Computed values

Q: What does DD-PBE0 on HSE06 geometries give for the complex formed by H at an interstitial site and H at an interstitial site in B1 magnesium monoxide (charge +1, spin 1/2, about D2h symmetry, nucleus: O with 6 Mg at 2.07 to 2.16 Å, 3.07 Å from the atom with the most spin, mean of 4 alike) (remark: this charge is never the stable one)?
A: The isotropic ¹⁷O hyperfine coupling a is -12.7 MHz, the axial ¹⁷O hyperfine coupling b (A∥ = a + 2b) is -2.41 MHz, the quadrupole coupling eQVzz/h of ¹⁷O is -0.21 MHz and the net spin on the atom (in its Voronoi cell) is 0.013 electrons.